First-principles data

1. bare C54-TiSi2(001), surface Ti atom (bonded to 8 Si, and to C of the adsorbate; 0.1 Å below the adsorbate-free surface's top heavy atom) beside reacted GaMe3 (split into C2H6Ga (on Si and Ti) and CH3 (on Si and Ti)), coverage 0.64 per nm²: r2SCAN ΔSCF on r2SCAN+rVV10 geometries (remark: its lab check passed, but had no case like this; the thin slab distorts; the surface is metastable, as it has a lower form; other products may be lower) XPS chemical shift of Ti 2p3/2 from the substrate component 0.33 eV, Ti 2p3/2 BE shift from the substrate line (initial-state part only) 0.62 eV, Ti 2p3/2 XPS shift due to final-state effects, measured from the substrate's own peak -0.29 eV
2. bare TiN(100), surface Ti atom (bonded to 5 N, and to C of the adsorbate; 0.1 Å below the adsorbate-free surface's top heavy atom; one of 2 alike) beside intact adsorbed AlMe3, coverage 0.86 per nm²: r2SCAN ΔSCF on r2SCAN+rVV10 geometries (remark: its lab check passed, but had no case like this) XPS chemical shift of Ti 2p3/2 from the substrate component 0.07 eV, Ti 2p3/2 BE shift from the substrate line (initial-state part only) 0.17 eV, Ti 2p3/2 XPS shift due to final-state effects, measured from the substrate's own peak -0.10 eV